Compound & Space group & System & Theory & Remark & Result \\
\hline
gaseous WBrF4 & - & - & ωB97M-V//ωB97X-D3(BJ) & - & ground-state spin multiplicity 2 \\
added Y atom in a-AlN & - & q = +1, midgap Fermi level, mean over the most stable site in each supercell & DFT (r2SCAN) & not checked against measurements; a learned potential made the glass & solution energy referenced to bulk Y -0.41 eV; incorporation energy relative to an isolated Y atom -4.52 eV \\
rutile TiO2 & P42/mnm & Mn on Ti's site, charge 0, spin 3/2, about D2h symmetry, nucleus: Mn with 6 O at 1.90 to 1.93 Å, part of the defect and with the most spin & DD-PBE0 on HSE06 geometries & - & ∫(ρ↑ − ρ↓) dV over the atom's Voronoi cell 2.835 electrons \\
m-O$_2$Zr & - & lead replacing zirconium (PbZr), N↑ − N↓ equivalent to 1 μB at q = +1 and 0 μB at q = 0 & hybrid DFT (HSE06) & the host itself traps this carrier about as well & E(0/+) - E$_{VBM}$ 0.34 eV; donor ionization energy (0/+) 4.95 eV \\
gallium antimonide (GaSb) & F$\bar{4}$3m & pure shear stress on the (111) plane in the [11$\bar{2}$] direction & DFT (r2SCAN) & - & energy increase ΔE relative to the unsheared crystal at 1.4% shear strain 0.5 meV atom⁻¹; energy increase ΔE relative to the unsheared crystal at 3.5% shear strain 3.1 meV atom⁻¹; energy increase ΔE relative to the unsheared crystal at 7% shear strain 11.9 meV atom⁻¹; energy increase ΔE relative to the unsheared crystal at 10.5% shear strain 25.7 meV atom⁻¹; energy increase ΔE relative to the unsheared crystal at 14% shear strain 43.9 meV atom⁻¹; energy increase ΔE relative to the unsheared crystal at 17.5% shear strain 65.3 meV atom⁻¹ \\
dissociation of adsorbed SiH$_3$ into adsorbed SiH$_2$ and adsorbed H on the Si-terminated (011) surface of IrSi (b < a < c setting) precovered with 15.3 Si per nm² & - & simulation cell of 1.57 nm² in the surface plane & harmonic transition-state theory on r2SCAN+rVV10//rev-vdW-DF2 & the same calculation in rev-vdW-DF2 missed its lab check on clean surfaces' barriers; the surface itself rearranges; the layer is metastable & common logarithm of the rate constant of the back reaction in s⁻¹ per site, at 300 °C and unit coverages -0.3 \\
amorphous SiO$_2$ on an amorphous InGaZnO$_4$ substrate (structural model 2) & - & O vacancy with added H and F (charge +2; 0.9 Å into the amorphous InGaZnO4 from the interface; nearest its centre are F at 1.1 Å, Si at 1.7 Å and O at 1.9 Å) in a stack & PBEsol on HSE06 geometries & atoms' shifts narrowly missed their lab check; one small model of the interface & initial-state O 1s core-level shift (CLS) in binding energy due to the defect for a single atom at 3.1 Å from its centre (2nd highest in value of 3 inequivalent sites there) 0.59 eV; initial-state contribution to the defect-induced O 1s binding-energy shift ΔE$_B$ of an individual atom 3.1 Å from the defect center (algebraically largest of 3 distinct shifts at that distance) 0.68 eV; defect-induced O 1s core-level binding-energy shift without final-state effects, for an individual atom 3.2 Å from the defect centre 1.00 eV; initial-state O 1s core-electron binding energy shift (ΔCEBE) induced by the defect on one atom lying 3.4 Å from its centre, the lower in value of 2 classes at that radius 0.47 eV; mean initial-state O 1s core-level shift (CLS) in binding energy due to the defect for 2 atoms at 3.4 Å from its centre (higher in value of 2 inequivalent sets there) 0.60 eV; defect-induced In 3d core-level binding-energy shift without final-state effects, for an individual atom 3.4 Å from the defect centre 0.59 eV \\
rutile SnO2 & P42/mnm & Ga on Sn's site next to In on Sn's site, charge -1, spin 1/2, about Cs symmetry, nucleus: Sn with 6 O at 2.05 to 2.09 Å, 3.61 Å from the atom with the most spin & hybrid DFT (HSE06) & - & ∫(ρ↑ − ρ↓) dV over the atom's Voronoi cell 0.000 electrons \\